Within rev-vdW-DF2, the band of the symmetric Si-H stretch of SiH2 bonded to Cl and Ge (one mode per cell) at the reacting site after the step SiH2Cl2(g) → SiH2Cl* + Cl* (at two bonded surface atoms (bare Ge and bare Ge)) on otherwise H-covered Si(110) (1.3 nm² cell) (remark: the product may have lower forms) is found to have a harmonic wavenumber of 2145 cm-1.
The B–S complex (B_{Si}–S_{O}) in α-quartz silica (charge +2, C1 symmetry, local vibrational mode: the highest of 2) was studied in HSE06 at r2SCAN's lattice (remark: its lab check passed, but had no case like this), where its harmonic wavenumber equals 1500 cm-1.
Within RPBE at r2SCAN's lattice, the Si–O complex (Si_{Hf}–O_{i}) in monoclinic hafnium oxide (charge +1, at a 3-fold site of O, C1 symmetry, local vibrational mode: the only one, mainly a stretch of O-O) (remark: its lab check passed, but had no case like this) is found to have a harmonic wavenumber of 1002 cm-1.
Within r2SCAN+rVV10, the band of the bend of NH bonded to two Si (2 modes per cell) at the reacting site before the step N-H* + SiH2I2 → N-SiH2I* + HI on β-Si3N4(0001) with 6.0 NH2 and 6.0 NH per nm² (1.5 nm² cell) (remark: such values missed their lab check in r2SCAN+rVV10) is found to have a harmonic wavenumber (intensity-weighted mean) of 1210 cm-1 and a harmonic wavenumber with D in place of H of 1015 cm-1.
Within rev-vdW-DF2, the band of the bend of OH bonded to two Al (the 2nd highest in wavenumber of 3 such; 2 modes per cell) at the reacting site before the step O-H* + SiCl4 → O-SiCl3* + HCl on hydroxylated α-Al2O3(0001), with 15.3 bridging OH per nm² (1.4 nm² cell) (remark: such values missed their lab check in r2SCAN+rVV10; less sure, as it couples to atoms that were held) is found to have a harmonic wavenumber (intensity-weighted mean) of 791 cm-1.